Simulation summary

[HSE06 hybrid DFT] Sr2Ca2Sb2S (I4/mmm): computed band gap = 1.38 eV
[r2SCAN meta-GGA] tetragonal Ir5Fe (P4/mmm): net magnetization = 0.00 μB/atom
[r2SCAN+rVV10] HoErGeBr2 (P3m1): minimum erbium–germanium bond distance d_min = 2.82 Å, minimum holmium–germanium bond distance d_min = 2.83 Å, minimum erbium–bromine bond distance d_min = 2.92 Å, minimum holmium–bromine bond distance d_min = 2.93 Å
[r2SCAN meta-GGA] monoclinic GaMn4V (C2/m): bulk resistivity times mean free path along the axis where the product is largest = 29.0 ×10⁻¹⁶ Ω m²
[r2SCAN meta-GGA] tetragonal CdNa6O4 (P4_2/nmc): Cd 4d orbital occupancy per atom = 10, occupied Cd 4d band centre relative to the VBM = -6.26 eV, O 2p orbital occupancy per atom = 5.4, occupied O 2p band centre relative to the VBM = -0.81 eV
[r2SCAN meta-GGA] D0a Ni3Ta (remark: metallic, and in good metals electrons carry most of the heat): ratio of bulk modulus to shear modulus = 2.70, longitudinal acoustic velocity = 5.43 km/s, v_t = 2.70 km/s, average elastic wave velocity v_m = 3.03 km/s, Debye characteristic temperature = 395 K, κ_L,min = 1.2 W/m-K
[r2SCAN meta-GGA] Ta8O13(SO4)8 (R-3): average net Bader charge per Ta atom = 3.12 e, average net Bader charge per S atom = 4.11 e, average net Bader charge per O atom = -1.29 e
[r2SCAN with spin–orbit coupling] CsCuZrSeS2 (Cmcm): valence-band spin splitting = 0.00 meV, valence-band spin-splitting constant = 0.00 eV Å, spin-splitting energy ΔE (CB) = 0.00 meV, conduction-band spin-splitting constant α = 0.00 eV Å
[r2SCAN meta-GGA] rhombohedral Al4Pd2Li (R-3m): Fermi-level density of states = 0.29 per eV per atom
[r2SCAN meta-GGA] orthorhombic ZnPtPd (Cmmm): Pd-4d N(E_F) per eV per Pd atom = 0.40, Pt-5d N(E_F) per eV per Pt atom = 0.46, Zn-3d N(E_F) per eV per Zn atom = 0.010
[r2SCAN+rVV10] tetragonal KFr4Br5 (I4/m): K 3p orbital occupancy per atom = 6.0, occupied K 3p band centre relative to the VBM = -11.74 eV, Br 4p orbital occupancy per atom = 5.8, occupied Br 4p band centre relative to the VBM = -0.38 eV
[r2SCAN+rVV10] monoclinic Zn2SrCs2S4 (C2/m): cell volume per atom = 27.4 Å³/atom
[r2SCAN meta-GGA] tetragonal Ir2Rh4Sc2C (I4/mmm): ε_2 at 3 eV excluding the intraband (Drude) term = 18, ε_2 at 5 eV excluding the intraband (Drude) term = 9.6
[HSE06 hybrid DFT] rhombohedral Sc7NiCl12 (R-3): computed band gap = 0.96 eV
[r2SCAN meta-GGA] hexagonal Ir19Ca5Si12 (P-62m), iridium-193 Mössbauer spectra: mean IS (vs. metallic Ir) = -0.18 mm/s
[r2SCAN meta-GGA] RuAsP (Pmn21): CBM effective mass = 0.75 mₑ